Calculated properties

r2SCAN+U gives triclinic TlFeSbF6 (P1) a ⟨μ_spin(Fe)⟩ including induced moments of 4 μ_B.

DFT-r2SCAN predicts that In6ReO12 (R-3) has a ⟨μ_spin(Re)⟩ including induced moments of 1 μ_B.

DFT-r2SCAN predicts that tetragonal VNi2Pt (I4/mmm) has a ⟨μ_spin(V)⟩ including induced moments of 0.55 μ_B.

DFT-r2SCAN gives tetragonal TaCrIr2 (P4/mmm) a ⟨μ_spin(Cr)⟩ including induced moments of 2.96 μ_B.